Simulation summary

SrRhCuSb2 in P4/nmm | DFT (r2SCAN) | elastic constant C11: 120 GPa | elastic constant C12: 55.8 GPa | elastic constant C13: 65.8 GPa | elastic constant C33: 126 GPa | elastic constant C66: 27.9 GPa